| crystal | symmetry | functional | result |
|---|---|---|---|
| Y6GeSe4 | Cmcm, orthorhombic | DFT-HSE06 | calculated band gap 0.00 eV |
| Nb12Al3Sb (niobium aluminum antimonide) | Pmmm, orthorhombic | DFT-r2SCAN | states at the Fermi level 1.29 per eV per atom |
| Ni4Rh3Cu | I4/mmm | DFT-r2SCAN | volume 12.1 Å³/atom |
| GdTeO3F | P21/m, monoclinic | r2SCAN shifted to the HSE06 gap | refractive index at 589 nm (nearly perpendicular to the bc plane) 1.71; refractive index at 589 nm (along b) 1.83; refractive index at 589 nm (at 6° from c) 1.89 |